Task: estimate the HSE result for LiCaBi [P63/mmc].
Answer: calculated band gap 0.5 eV

Q: What does r²SCAN give for K₂LiAg₃V₂O₈ [P4̄, #81] (biaxially strained by -2% in the (001) plane)?
A: The lattice constant a is 5.529 Å, the lattice constant c is 7.681 Å, the density is 4.516 g/cm³, the mean distance to the nearest neighbour is 1.973 Å, the shortest distance from Ag to its first shell of neighbours is 2.259 Å and the longest distance from Ag to its first shell of neighbours is 2.321 Å.